Relaxed structures from a DFT study of Ga on P's site at the In core of the 30° Shockley partial in InP (F-43m)

They can include metastable forms and reference structures, such as a clean host or a free molecule. Learned potentials proposed many of the starting structures, and made any amorphous part.

The defect in the dipole's cell (GaIn288P287, charge +3, net moment 1 μB), relaxed in r2SCAN:
576
Lattice="22.3452 -20.4671 0.9988 21.172 20.4671 -0.9253 0 0 16.707" pbc="T T T"
P 13.005 9.779 -0.404
In 15.428 10.634 -0.297
In 29.906 10.649 -0.327
P 15.452 13.21 -0.301
P 17.896 6.387 -0.224
P 25.143 6.376 -0.169
In 20.312 7.227 -0.182
In 27.537 7.24 -0.22
P 20.284 9.783 -0.215
P 27.512 9.787 -0.244
In 22.696 10.629 -0.202
P 22.697 13.185 -0.183
In 25.103 14.036 -0.207
In 17.88 14.055 -0.214
P 17.935 16.624 -0.153
P 22.811 2.967 -0.08
In 17.97 3.835 -0.142
In 25.204 3.826 -0.09
P 25.127 16.59 -0.137
In 20.371 17.476 -0.104
In 15.864 0.442 0.043
P 13.525 -0.478 0.14
P 27.783 -0.451 0.102
P 20.551 -0.43 0.06
In 22.952 0.416 0.064
In 30.127 0.482 0.077
In 20.707 -2.981 0.181
In 13.55 -3.031 0.29
In 27.994 -3.007 0.271
P 30.52 -7.245 0.402
P 32.961 -3.769 0.4
In 11.176 -6.559 0.479
In 32.938 -6.369 0.493
P 11.227 -4.046 0.488
P 8.738 -7.281 0.619
In 6.346 -3.009 0.727
In 35.409 -2.994 0.747
P 6.387 -0.447 0.86
P 42.874 -0.426 1.038
In 4.054 0.466 0.968
P 35.685 -0.419 1.093
In 40.467 0.438 1.058
P 4.406 2.999 1.226
In 6.86 3.826 1.295
P 6.919 6.383 1.416
In 35.975 3.973 1.48
P 35.974 6.496 1.548
P 9.973 -0.637 1.624
In 9.358 7.19 1.618
In 33.535 0.678 1.657
P 11.894 2.918 1.716
In 11.791 10.646 1.666
P 33.563 3.165 1.755
In 14.304 3.82 1.849
P 14.245 6.378 1.766
In 16.666 7.228 1.848
In 31.132 7.322 1.767
P 16.65 9.791 1.801
P 31.131 9.853 1.757
In 28.779 3.869 1.949
P 21.527 6.376 1.916
P 28.756 6.413 1.873
In 23.933 7.227 1.918
P 23.904 9.78 1.886
In 19.07 10.636 1.864
In 26.308 10.633 1.852
P 19.084 13.199 1.875
P 26.304 13.185 1.869
In 21.502 14.047 1.907
P 19.189 2.974 1.968
P 26.414 2.969 2.012
In 21.597 3.823 1.998
P 21.556 16.607 1.977
In 23.972 17.47 1.971
In 12.244 0.408 2.142
In 21.939 -16.615 2.216
P 16.958 -0.424 2.194
P 24.183 -0.444 2.163
P 31.381 -0.433 2.2
In 19.359 0.427 2.155
In 26.568 0.421 2.172
P 19.519 -17.48 2.255
P 22.003 -14.059 2.317
In 24.424 -13.21 2.33
In 21.998 -6.388 2.343
P 21.934 -3.834 2.275
In 17.106 -2.976 2.302
In 24.344 -2.996 2.294
In 17.222 -13.158 2.378
P 24.445 -10.65 2.368
P 17.206 -10.615 2.416
In 19.619 -9.777 2.368
In 26.866 -9.813 2.419
P 19.586 -7.226 2.356
P 26.858 -7.248 2.395
In 14.755 -6.392 2.443
P 14.712 -3.84 2.405
P 29.245 -3.84 2.388
In 31.668 -3.005 2.449
In 29.279 -6.413 2.474
In 9.961 -3.101 2.47
P 31.723 -10.699 2.565
In 12.375 -9.798 2.566
P 12.358 -7.255 2.605
P 34.157 -7.238 2.604
In 7.533 -6.436 2.716
In 36.59 -6.416 2.785
P 7.558 -3.887 2.766
P 36.641 -3.839 2.838
In 7.821 0.427 2.79
In 39.089 -3.008 2.95
P 2.943 -0.436 3.065
In 0.551 0.438 3.093
P 39.285 -0.443 3.159
In 36.941 0.498 3.193
P 8.135 2.925 3.367
P 37.105 3.029 3.54
In 10.593 3.716 3.743
P 10.583 6.3 3.728
In 34.778 7.298 3.664
P 32.364 6.482 3.832
In 13 7.198 3.836
P 13.004 9.775 3.772
In 32.324 3.96 3.868
P 17.888 6.372 3.948
P 27.522 9.801 3.937
In 15.428 10.624 3.881
In 29.922 10.667 3.859
P 15.454 13.195 3.88
P 15.529 2.967 3.975
P 29.995 3.004 4.042
In 17.954 3.815 4.037
P 25.15 6.382 4.011
In 20.304 7.224 3.993
In 27.543 7.252 3.965
P 20.283 9.783 3.954
In 22.695 10.635 3.971
P 22.71 13.195 3.987
In 17.881 14.036 3.967
In 25.12 14.054 3.966
P 17.941 16.6 4.035
P 25.184 16.615 4.032
P 22.819 2.97 4.099
In 25.211 3.831 4.095
In 20.368 17.46 4.076
P 20.597 -0.435 4.235
In 15.665 0.424 4.242
In 22.989 0.421 4.245
P 23.123 -17.477 4.301
In 25.55 -16.616 4.317
P 27.789 -0.457 4.277
In 30.136 0.471 4.268
In 18.353 -16.593 4.356
P 25.624 -14.06 4.422
In 20.81 -13.192 4.412
P 23.211 -7.238 4.439
In 18.38 -6.386 4.448
P 18.322 -3.835 4.383
P 25.574 -3.845 4.4
In 20.723 -2.986 4.358
P 13.225 -0.435 4.367
P 18.394 -14.041 4.454
In 28.051 -13.221 4.496
P 28.084 -10.658 4.518
P 20.816 -10.637 4.454
In 16.005 -9.783 4.518
In 23.232 -9.795 4.453
P 15.976 -7.238 4.514
In 25.629 -6.406 4.472
In 13.476 -2.984 4.472
In 27.99 -3.014 4.455
P 13.6 -10.638 4.621
In 30.512 -9.824 4.634
P 30.521 -7.245 4.581
P 32.966 -3.777 4.582
In 11.112 -6.351 4.668
In 32.942 -6.376 4.672
P 11.057 -3.763 4.682
P 8.732 -7.253 4.801
In 6.43 -3 4.891
In 35.42 -3.017 4.932
P 6.726 -0.441 4.979
In 4.281 0.426 5.1
P 35.684 -0.439 5.248
P 42.863 -0.444 5.232
In 40.488 0.442 5.269
P 4.44 2.978 5.388
In 6.882 3.808 5.45
P 6.929 6.371 5.579
In 35.99 3.946 5.668
P 35.979 6.474 5.738
In 9.362 7.188 5.786
In 11.792 10.644 5.842
In 33.552 0.668 5.884
P 11.842 2.882 5.923
P 33.575 3.152 5.946
P 14.23 6.351 5.946
In 31.15 7.276 5.947
P 31.137 9.818 5.929
In 14.274 3.786 6.037
P 28.761 6.401 6.05
In 16.657 7.203 6.022
P 16.651 9.765 5.972
In 19.069 10.62 6.039
In 26.299 10.631 6.027
P 19.094 13.181 6.049
P 19.191 2.975 6.141
In 28.795 3.857 6.138
P 21.523 6.378 6.09
In 23.928 7.228 6.092
P 23.896 9.781 6.061
P 26.292 13.182 6.05
In 21.509 14.039 6.08
P 21.571 16.599 6.146
In 23.984 17.475 6.129
P 26.424 2.964 6.191
In 21.597 3.825 6.172
P 16.974 -0.435 6.291
In 19.367 0.427 6.29
P 19.514 -17.475 6.434
In 21.933 -16.608 6.395
P 24.197 -0.442 6.352
P 31.392 -0.447 6.377
In 26.591 0.416 6.365
P 21.999 -14.054 6.494
In 24.418 -13.201 6.507
P 24.442 -10.644 6.544
In 19.618 -9.781 6.549
P 19.584 -7.229 6.54
In 21.996 -6.39 6.524
P 14.711 -3.853 6.532
P 21.932 -3.835 6.46
In 17.103 -2.985 6.458
In 24.341 -2.996 6.474
In 17.222 -13.165 6.56
P 17.205 -10.621 6.602
In 26.865 -9.811 6.599
P 26.858 -7.247 6.572
In 14.758 -6.404 6.601
P 29.248 -3.842 6.568
In 31.677 -3.017 6.638
In 12.105 0.399 6.562
P 31.725 -10.701 6.739
In 12.372 -9.812 6.704
P 12.358 -7.27 6.695
In 29.28 -6.414 6.652
P 34.158 -7.24 6.785
In 7.521 -6.443 6.904
In 9.924 -3.098 6.909
In 36.593 -6.425 6.963
P 7.523 -3.9 6.986
P 36.649 -3.85 7.02
In 39.095 -3.014 7.129
P 3.002 -0.431 7.155
In 0.616 0.44 7.213
In 7.674 0.441 7.215
P 39.285 -0.448 7.345
In 36.93 0.49 7.374
P 8.087 2.959 7.568
P 9.928 -0.627 7.733
P 37.107 3.018 7.736
In 34.771 7.305 7.848
In 10.559 3.732 7.939
P 10.572 6.31 7.907
P 13.004 9.769 7.947
P 32.375 6.438 8.02
In 12.994 7.195 8.012
In 29.904 10.646 8.018
P 15.473 13.163 8.038
P 15.557 2.972 8.149
In 32.363 3.896 8.102
P 17.893 6.386 8.129
In 27.535 7.237 8.138
P 20.279 9.783 8.138
P 27.509 9.785 8.109
In 15.435 10.6 8.051
In 17.894 14.025 8.138
In 25.099 14.038 8.147
P 30.01 2.992 8.227
In 17.968 3.834 8.211
P 25.14 6.375 8.184
In 20.308 7.228 8.172
In 22.691 10.631 8.152
P 22.693 13.186 8.171
P 17.969 16.588 8.2
P 25.123 16.592 8.217
In 20.395 17.462 8.248
P 22.811 2.966 8.274
In 25.206 3.824 8.268
P 20.553 -0.43 8.413
In 15.861 0.44 8.396
In 22.957 0.415 8.416
P 23.137 -17.475 8.466
In 18.351 -16.598 8.542
In 25.565 -16.617 8.476
In 20.705 -2.982 8.534
P 13.523 -0.48 8.493
P 27.839 -0.448 8.46
In 30.215 0.464 8.483
P 25.629 -14.061 8.587
P 18.397 -14.047 8.634
In 20.811 -13.195 8.592
P 20.818 -10.641 8.631
In 23.234 -9.797 8.632
P 23.213 -7.24 8.616
In 18.366 -6.382 8.626
In 25.629 -6.404 8.648
P 18.299 -3.828 8.562
P 25.575 -3.844 8.575
In 13.548 -3.033 8.643
In 27.988 -3.006 8.63
In 28.06 -13.234 8.663
P 28.086 -10.667 8.692
In 15.99 -9.78 8.697
P 15.956 -7.229 8.695
P 13.576 -10.617 8.8
In 30.513 -9.829 8.81
P 30.523 -7.249 8.757
In 11.172 -6.559 8.832
P 11.224 -4.047 8.841
P 32.976 -3.773 8.769
In 32.942 -6.369 8.851
P 8.735 -7.284 8.969
In 6.342 -3.006 9.081
In 35.44 -2.99 9.108
P 6.385 -0.445 9.213
In 4.051 0.466 9.322
P 35.663 -0.426 9.403
P 42.97 -0.445 9.384
In 40.594 0.434 9.397
P 4.402 2.998 9.578
In 6.858 3.822 9.648
P 6.916 6.378 9.77
In 35.959 3.915 9.871
P 35.983 6.451 9.91
P 9.969 -0.636 9.977
In 9.356 7.182 9.971
In 11.789 10.631 10.018
P 11.892 2.916 10.07
P 14.243 6.375 10.12
In 31.135 7.31 10.089
P 31.13 9.844 10.094
P 33.585 3.058 10.181
In 14.302 3.818 10.203
P 28.759 6.399 10.219
In 16.666 7.222 10.206
P 16.65 9.782 10.162
P 23.9 9.781 10.239
In 19.069 10.629 10.223
In 26.304 10.635 10.203
P 19.086 13.191 10.24
P 26.3 13.187 10.222
P 19.187 2.975 10.322
In 21.594 3.824 10.35
In 28.798 3.851 10.314
P 21.523 6.378 10.269
In 23.929 7.228 10.27
In 21.503 14.043 10.267
P 21.558 16.603 10.343
In 23.973 17.468 10.331
P 26.423 2.965 10.362
P 16.956 -0.425 10.546
P 24.191 -0.444 10.51
In 12.241 0.406 10.495
In 19.357 0.428 10.506
In 26.582 0.416 10.513
P 19.532 -17.483 10.607
In 21.948 -16.615 10.57
P 21.932 -3.836 10.628
In 24.341 -2.997 10.647
P 31.436 -0.438 10.589
P 22.006 -14.06 10.67
In 17.22 -13.173 10.735
In 24.426 -13.212 10.683
P 24.442 -10.653 10.721
In 19.616 -9.784 10.721
P 26.852 -7.254 10.747
P 19.584 -7.232 10.709
In 21.996 -6.39 10.696
P 29.233 -3.85 10.739
In 17.105 -2.976 10.655
P 17.205 -10.627 10.771
In 26.863 -9.817 10.771
In 14.753 -6.393 10.795
In 29.272 -6.419 10.823
P 14.711 -3.841 10.758
In 9.958 -3.099 10.822
In 31.649 -3.002 10.804
In 33.757 0.576 10.804
P 31.719 -10.708 10.919
In 12.372 -9.798 10.916
P 12.356 -7.256 10.956
P 34.155 -7.256 10.958
In 36.603 -6.483 11.116
In 7.529 -6.435 11.065
P 7.555 -3.885 11.118
P 36.684 -3.927 11.145
In 7.816 0.426 11.146
In 39.116 -3.051 11.296
P 2.956 -0.439 11.428
In 37.151 0.414 11.363
P 39.461 -0.497 11.482
In 0.569 0.435 11.471
P 8.132 2.924 11.722
P 37.135 2.961 11.907
In 34.775 7.302 12.005
In 10.592 3.713 12.098
P 10.582 6.298 12.083
P 13.003 9.771 12.128
In 32.338 4.02 12.198
P 32.349 6.532 12.175
In 12.999 7.195 12.191
In 15.428 10.617 12.243
In 29.919 10.67 12.195
P 15.453 13.188 12.242
P 15.529 2.968 12.329
P 17.887 6.374 12.308
In 27.545 7.251 12.307
P 20.283 9.783 12.315
P 27.522 9.8 12.284
In 22.695 10.635 12.328
P 22.71 13.195 12.348
In 17.879 14.033 12.33
In 25.12 14.054 12.323
P 22.818 2.97 12.448
P 30.021 2.99 12.395
In 17.953 3.817 12.392
In 25.211 3.829 12.439
P 25.15 6.381 12.359
In 20.304 7.224 12.35
P 17.936 16.597 12.41
P 25.183 16.615 12.393
In 20.363 17.461 12.439
P 27.774 -0.456 12.633
P 20.596 -0.435 12.584
In 15.666 0.425 12.595
In 22.987 0.421 12.588
In 30.136 0.434 12.617
P 23.126 -17.477 12.658
In 18.361 -16.603 12.718
In 25.552 -16.618 12.674
P 18.322 -3.834 12.736
In 20.723 -2.986 12.711
P 13.225 -0.434 12.72
P 25.622 -14.063 12.776
P 18.399 -14.049 12.809
In 20.815 -13.196 12.767
In 28.049 -13.227 12.85
P 20.815 -10.64 12.807
In 23.232 -9.797 12.806
P 23.209 -7.24 12.792
In 18.381 -6.385 12.8
In 25.627 -6.407 12.825
P 25.57 -3.847 12.753
In 13.476 -2.982 12.824
In 27.985 -3.011 12.806
P 28.078 -10.664 12.872
In 16.006 -9.781 12.869
P 30.504 -7.262 12.932
P 15.977 -7.235 12.866
P 32.935 -3.816 12.92
P 13.602 -10.634 12.968
In 30.505 -9.837 12.988
In 32.923 -6.404 13.022
In 11.111 -6.347 13.018
P 11.056 -3.76 13.033
P 8.731 -7.25 13.147
In 35.407 -3.083 13.165
In 6.43 -3.001 13.249
Ga 35.622 -0.454 13.335
P 6.724 -0.442 13.339
In 4.278 0.424 13.469
P 42.863 -0.445 13.604
In 40.486 0.441 13.663
P 4.44 2.977 13.747
In 6.882 3.807 13.807
P 6.929 6.37 13.934
In 33.51 0.797 14.046
In 35.981 3.955 14.014
P 35.985 6.486 14.075
In 9.362 7.188 14.141
In 11.792 10.644 14.197
P 11.843 2.883 14.278
P 33.538 3.269 14.31
P 14.231 6.353 14.302
In 31.13 7.319 14.282
P 16.648 9.775 14.339
P 31.129 9.853 14.276
In 14.275 3.788 14.392
P 21.526 6.377 14.444
P 28.756 6.406 14.395
In 16.656 7.211 14.383
In 23.932 7.226 14.443
P 23.901 9.779 14.415
In 19.069 10.625 14.4
In 26.304 10.629 14.378
P 19.089 13.188 14.415
P 26.296 13.18 14.404
In 21.506 14.043 14.439
P 19.193 2.976 14.495
P 26.42 2.97 14.538
In 21.599 3.824 14.523
In 28.793 3.859 14.46
P 21.564 16.603 14.51
In 23.979 17.476 14.489
P 16.976 -0.433 14.643
In 19.369 0.427 14.642
P 24.179 -0.444 14.702
In 26.564 0.422 14.703
P 19.525 -17.474 14.796
In 21.941 -16.608 14.755
P 21.932 -3.834 14.814
In 17.105 -2.983 14.811
In 24.341 -2.997 14.827
P 31.407 -0.397 14.757
P 22.003 -14.053 14.851
In 17.226 -13.157 14.908
In 24.421 -13.199 14.862
P 24.444 -10.642 14.898
In 19.621 -9.777 14.901
P 19.585 -7.226 14.893
P 26.86 -7.243 14.925
In 21.998 -6.389 14.878
P 14.712 -3.849 14.884
P 29.259 -3.829 14.915
In 12.107 0.4 14.916
P 17.208 -10.613 14.953
In 12.373 -9.802 15.048
In 26.867 -9.807 14.952
P 12.359 -7.261 15.045
In 14.759 -6.399 14.952
In 29.282 -6.403 15.003
In 31.684 -2.968 14.967
P 31.724 -10.701 15.094
P 34.154 -7.24 15.136
In 7.525 -6.448 15.257
In 36.581 -6.402 15.308
P 7.527 -3.904 15.34
P 36.615 -3.812 15.343
In 9.926 -3.099 15.263
In 39.059 -2.974 15.477
P 2.984 -0.429 15.522
In 0.591 0.436 15.595
In 7.678 0.442 15.571
In 36.749 0.564 15.636
P 39.156 -0.403 15.68
P 8.09 2.96 15.923
P 9.932 -0.628 16.087
P 37.108 3.057 16.09
In 34.772 7.329 16.181
In 10.561 3.735 16.294
P 10.575 6.314 16.261
In 32.304 4.016 16.408
P 32.352 6.533 16.371
In 12.997 7.202 16.367
P 15.559 2.974 16.503
P 29.99 3.019 16.574
P 23.138 -17.478 16.828
In 25.565 -16.617 16.834
In 18.355 -16.583 16.893
P 25.629 -14.06 16.943
In 20.814 -13.189 16.946
P 18.3 -3.824 16.915
P 25.579 -3.843 16.929
P 18.399 -14.034 16.985
In 28.06 -13.232 17.017
P 28.086 -10.664 17.046
P 20.821 -10.635 16.985
In 15.993 -9.769 17.047
In 23.236 -9.794 16.986
P 15.959 -7.221 17.047
P 23.216 -7.238 16.97
In 18.369 -6.378 16.979
In 25.632 -6.403 17.002
P 13.577 -10.596 17.146
In 30.512 -9.826 17.163
